DFT results

Compound	Case	Method	Remark	Result
HfBr4 on CH3-passivated amorphous SiO2 with 4.1 Si-bound CH3 groups per square nanometre	coverage 0.69 per nm², intact	r2SCAN+rVV10	one small patch, and a learned potential made the glass	adsorption-induced deformation energy of the surface 0.34 eV; adsorbate deformation energy 1.02 eV; interaction energy (E_int) of the distorted fragments, adsorbate and surface -2.25 eV; non-local van der Waals contribution to the adsorption energy -0.50 eV; ZPE change on adsorption 0.01 eV; highest normal-mode wavenumber of the adsorbate in the harmonic approximation 250 1/cm
interstitial H in amorphous InGaZnO4 of low density (5.24 g/cm³)	168-atom sample no. 8	HISS	a learned potential made the glass; not checked against measurements	(+1/-1) transition level below the conduction band minimum (most stable site for each charge state, hydride only for charge -1) -0.51 eV; Ec − E(+1/-1), lowest-energy site for each charge state -0.37 eV
bare (0001) face of ruthenium	bis(ethylcyclopentadienyl)ruthenium adsorbed on a full inhibitor layer of bis(dimethylamino)dimethylsilane (bound by SiMe2(NMe2)2 → SiC6H17N2* + ½ H2; 1.9 per nm²), less one molecule per cell,, 1.57 nm² cell	transition-state theory on r2SCAN+rVV10	not checked against measurements; with estimated vibrations	Ea(molecular desorption, 250 °C) in the Arrhenius rate law 1.07 eV; log10 of the pre-exponential for desorption of the adsorbed molecule without reaction, in s⁻¹, at 250 °C 18.2; log10(k_des/s⁻¹) for molecular desorption at 150 °C 5.5; log10(k_des/s⁻¹) for molecular desorption at 250 °C 8.0; log10(k_des/s⁻¹) for molecular desorption at 350 °C 9.6
clean (001)-oriented slab of monoclinic HfO2	etch step *Hf + *OH + HF(g) → *Hf-F + H2O(g) (HF turning OH into H2O; once the site has reacted with 1 HF), 1.06 nm² cell	rev-vdW-DF2//r2SCAN+rVV10	not checked against measurements; a better way to the gas may need less; the surface is metastable, as it has a lower form	energy change on desorption of the gaseous product 1.70 eV